Task: estimate the rev-vdW-DF2 result for the conversion of adsorbed MoOCl4 and adsorbed silicon into adsorbed MoOCl3 and adsorbed SiCl on Mo(321) (remark: this method missed its lab check; close to its periodic image, so may depend on the cell's size; only an estimate, as no saddle converged; further bonds break past the saddle).
Answer: activation barrier with respect to the separately adsorbed reactants 0.24 eV

Q: What does optB88-vdW//rev-vdW-DF2 give for the reaction of adsorbed cyclo[C(CC)CHCHCHCHCH] with adsorbed O to adsorbed cyclo[C(CC)CCHCHCHCH] and OH on Ru(10-15) (remark: the same calculation in rev-vdW-DF2 missed its lab check)?
A: The activation barrier with respect to the separately adsorbed reactants is 1.55 eV.

Task: estimate the RPBE//rev-vdW-DF2 result for the reaction HI* + O* → OH* + I* on Al-terminated γ-TiAl(110).
Answer: activation barrier with respect to the separately adsorbed reactants 0.16 eV

Task: estimate the rev-vdW-DF2 result for the reaction NH* + O* → OH* + N* on Si-terminated MnP-type RhSi(011) (axes b < a < c) (remark: this method missed its lab check; a lower minimum lies just before the saddle).
Answer: activation barrier with respect to the separately adsorbed reactants 0.01 eV

Task: estimate the RPBE//rev-vdW-DF2 result for the reaction of adsorbed cyclo[CH(O)CH2CH2CHCHCH2CH2CH] with adsorbed O to adsorbed cyclo[CCH2CH2CH(O)CHCH2CH2CH] and OH on Rh(211).
Answer: activation barrier with respect to the separately adsorbed reactants 1.41 eV

Task: estimate the RPBE//rev-vdW-DF2 result for the reaction CH3OH* + Cl* → CH3O* + HCl* on Ir(111) (remark: the top lies below the separated reactants or products).
Answer: activation barrier with respect to the separately adsorbed reactants 1.31 eV

Q: What does r2SCAN+rVV10//rev-vdW-DF2 give for the Langmuir-Hinshelwood step O* + C5H5* → OH* + cyclo[CCHCHCHCH]* on the (0001) facet of Co (remark: the same calculation in rev-vdW-DF2 missed its lab check)?
A: The activation barrier with respect to the separately adsorbed reactants is 1.21 eV.

Task: estimate the r2SCAN+rVV10//rev-vdW-DF2 result for the conversion of adsorbed W(CO)6 and adsorbed oxygen into adsorbed W(CO)5 and adsorbed CO2 on W(110) (remark: the same calculation in rev-vdW-DF2 missed its lab check; a lower minimum lies just before the saddle; DFT didn't follow the whole path; the top lies below the separated reactants or products).
Answer: activation barrier with respect to the separately adsorbed reactants -0.01 eV

Task: estimate the optB88-vdW//rev-vdW-DF2 result for the reaction Ti(N(CH3)2)3(Cp)* + H* → Ti(N(CH3)2)3* + CpH* on Si-terminated C54-TiSi2(111) (remark: the same calculation in rev-vdW-DF2 missed its lab check; the saddle is only one stage's, and another may be higher; DFT didn't follow the whole path).
Answer: activation barrier with respect to the separately adsorbed reactants 1.95 eV

Q: What does optB88-vdW//rev-vdW-DF2 give for ScI3* + AlI2* -> AlI3* + ScI2* on Al/Sc-terminated Al3Sc (111) (remark: the same calculation in rev-vdW-DF2 missed its lab check; the barrier may be too low, as DFT didn't follow the whole path; a lower minimum lies just before the saddle; the top lies below the separated reactants or products)?
A: The activation barrier with respect to the separately adsorbed reactants is 0.50 eV.

Q: What does optB88-vdW//rev-vdW-DF2 give for the step RuCl2(CO)3* + H* → RuCl(CO)3* + HCl* on the Ru/Si-terminated (110) facet of RuSi in the CsCl structure (remark: the same calculation in rev-vdW-DF2 missed its lab check)?
A: The activation barrier with respect to the separately adsorbed reactants is 1.00 eV.

Task: estimate the r2SCAN+rVV10//rev-vdW-DF2 result for the elementary step WCl5(ads) + Si(ads) → WCl4(ads) + SiCl(ads) on tetragonal WSi2(112) with Si termination (remark: the same calculation in rev-vdW-DF2 missed its lab check; a lower path, on which other bonds change too, may exist; a reactant or product has no intact minimum).
Answer: activation barrier with respect to the separately adsorbed reactants 1.04 eV

Q: What does r2SCAN+rVV10//rev-vdW-DF2 give for the Langmuir–Hinshelwood step Al(CH3)(a) + H(a) → Al(a) + CH4(a) on the (111) face of Ni (remark: the same calculation in rev-vdW-DF2 missed its lab check)?
A: The activation barrier with respect to the separately adsorbed reactants is 2.00 eV.

Q: What does optB88-vdW//rev-vdW-DF2 give for the reaction NH3* + Cl* → NH2* + HCl* on Co/Si-terminated CoSi2(110) (remark: the same calculation in rev-vdW-DF2 missed its lab check)?
A: The activation barrier with respect to the separately adsorbed reactants is 1.22 eV.

Q: What does optB88-vdW//rev-vdW-DF2 give for the reaction MoO(OH)* + H* → MoO* + H2O* on Mo/Si-terminated tetragonal MoSi2(110) (remark: the same calculation in rev-vdW-DF2 missed its lab check; the saddle is only one stage's, and another may be higher; DFT didn't follow the whole path)?
A: The activation barrier with respect to the separately adsorbed reactants is 1.94 eV.

Task: estimate the RPBE//rev-vdW-DF2 result for the step NH2* + O* → NH* + OH* on Al3Ti(110) with Al termination.
Answer: activation barrier with respect to the separately adsorbed reactants 0.97 eV